Calculated properties

[HSE] 2H-molybdenum disulfide in P6_3/mmc, hexagonal, point defect Sr_Mo (remark: a further charge may be stable): maximum stable charge state = 0.00 e